Calculated properties

| Formula | Case | Functional | Remark | Result |
|---|---|---|---|---|
| free pair of neutral fluorine and magnesium atoms | lowest state found, E(AB) − E(A) − E(B) | scalar-relativistic MP2 | not checked against measurements | interatomic potential at 0.4 Å 540.8 eV; interatomic potential at 0.45 Å 388.5 eV; interatomic potential at 0.5 Å 285.7 eV; interatomic potential at 0.6 Å 166.3 eV; interatomic potential at 0.7 Å 106.8 eV; interatomic potential at 0.8 Å 73.46 eV |
| an isolated pair of neutral O and Ru atoms | lowest electronic state found, relative to the separate atoms | scalar-relativistic ωB97M-V | not checked against measurements | interatomic potential at 0.45 Å 956.7 eV; interatomic potential at 0.5 Å 709.0 eV; interatomic potential at 0.6 Å 386.5 eV; interatomic potential at 0.7 Å 207.4 eV; interatomic potential at 0.8 Å 112.1 eV; interatomic potential at 0.9 Å 60.89 eV |
| free pair of neutral gold and thallium atoms | lowest state found, E(AB) − E(A) − E(B) | scalar-relativistic r2SCAN | not checked against measurements | interatomic potential at 0.45 Å 8302.7 eV; interatomic potential at 0.5 Å 5778.6 eV; interatomic potential at 0.6 Å 3041.3 eV; interatomic potential at 0.7 Å 1720.8 eV; interatomic potential at 0.8 Å 1015.5 eV; interatomic potential at 0.9 Å 620.6 eV |
| free pair of neutral cobalt and yttrium atoms | lowest state found, E(AB) − E(A) − E(B) | scalar-relativistic CCSD(T) | not checked against measurements; less sure, as one determinant describes the pair poorly | interatomic potential at 1.3 Å 18.54 eV; interatomic potential at 1.4 Å 9.455 eV; interatomic potential at 1.5 Å 4.101 eV; interatomic potential at 1.6 Å 0.916 eV |
| free pair of neutral manganese and iron atoms | lowest state found, E(AB) − E(A) − E(B) | scalar-relativistic r2SCAN | not checked against measurements | interatomic potential at 1.1 Å 30.03 eV; interatomic potential at 1.2 Å 16.36 eV; interatomic potential at 1.3 Å 8.982 eV; interatomic potential at 1.4 Å 5.158 eV; interatomic potential at 1.5 Å 2.990 eV; interatomic potential at 1.6 Å 1.956 eV |
| free pair of neutral sodium and copper atoms | lowest state found, E(AB) − E(A) − E(B) | scalar-relativistic MP2 | not checked against measurements | interatomic potential at 1 Å 49.76 eV; interatomic potential at 1.2 Å 18.62 eV; interatomic potential at 1.3 Å 11.68 eV; interatomic potential at 1.4 Å 7.357 eV; interatomic potential at 1.5 Å 4.561 eV; interatomic potential at 1.6 Å 2.683 eV |
| free pair of neutral vanadium and germanium atoms | lowest state found, E(AB) − E(A) − E(B) | scalar-relativistic MP2 | not checked against measurements | interatomic potential at 1.4 Å 15.72 eV; interatomic potential at 1.5 Å 9.267 eV; interatomic potential at 1.6 Å 5.777 eV; interatomic potential at 1.8 Å 0.955 eV; interatomic potential at 2 Å -0.295 eV |
| an isolated pair of neutral N and Ga atoms | lowest electronic state found, relative to the separate atoms | scalar-relativistic r2SCAN | not checked against measurements | interatomic potential at 0.4 Å 860.4 eV; interatomic potential at 0.45 Å 602.8 eV; interatomic potential at 0.5 Å 430.6 eV; interatomic potential at 0.6 Å 233.1 eV; interatomic potential at 0.7 Å 134.8 eV; interatomic potential at 0.8 Å 80.94 eV |
| free pair of neutral sodium and strontium atoms | lowest state found, E(AB) − E(A) − E(B) | scalar-relativistic r2SCAN | not checked against measurements | interatomic potential at 3 Å 0.130 eV; interatomic potential at 3.25 Å -0.144 eV; interatomic potential at 3.5 Å -0.283 eV |
| an isolated pair of neutral H and Bi atoms | lowest electronic state found, relative to the separate atoms | scalar-relativistic Hartree-Fock | not checked against measurements | interatomic potential at 0.07 Å 8886.5 eV; interatomic potential at 0.1 Å 5055.4 eV; interatomic potential at 0.125 Å 3445.2 eV; interatomic potential at 0.15 Å 2453.0 eV; interatomic potential at 0.2 Å 1370.2 eV; interatomic potential at 0.25 Å 852.2 eV |
| an isolated pair of neutral C and Ca atoms | lowest electronic state found, relative to the separate atoms | scalar-relativistic MP2 | not checked against measurements | interatomic potential at 1.4 Å 3.404 eV; interatomic potential at 1.5 Å 2.026 eV; interatomic potential at 1.6 Å 1.119 eV; interatomic potential at 1.8 Å -0.378 eV; interatomic potential at 2 Å -1.635 eV |
| an isolated pair of neutral Pd and Sn atoms | lowest electronic state found, relative to the separate atoms | scalar-relativistic PBE0 | not checked against measurements | interatomic potential at 0.8 Å 635.9 eV; interatomic potential at 0.9 Å 399.4 eV; interatomic potential at 1 Å 257.1 eV; interatomic potential at 1.1 Å 167.5 eV; interatomic potential at 1.2 Å 108.6 eV; interatomic potential at 1.3 Å 69.54 eV |